First-principles data

pristine Cu(111), reaction [C8H17S]* + Ru(tmm)(CO)3 → [C8H17S]Ru(tmm)(CO)2* + CO (Ru(tmm)(CO)3 = tricarbonyl(trimethylenemethane)ruthenium) at a full inhibitor layer of 1-octanethiol (bound by OctSH → C8H17S* + ½ H2; 6.1 per nm²), less one molecule per cell,, supercell area 1.48 nm², p_gas = 10 Pa | transition-state theory on r²SCAN+rVV10 (remark: not checked against measurements; a structure isn't fully relaxed; from a constrained structure, not a true saddle; other bonds change too; the final products' energy is unknown; with estimated vibrations) | log10 of the net rate per site in s⁻¹, ignoring competing reactions (150 °C): -33.1 | log10 of the net rate per site in s⁻¹, ignoring competing reactions (250 °C): -27.0 | log10 of the net rate per site in s⁻¹, ignoring competing reactions (350 °C): -22.8